GaLa2Se [R-3m, rhombohedral]
functional: r2SCAN+SOC
density of states within about 0.2 eV of the Fermi energy: 0.494 states/eV per atom

In2Zn [I4/mcm, tetragonal]
functional: WC
density of states within about 0.2 eV of the Fermi energy: 0.366 states/eV per atom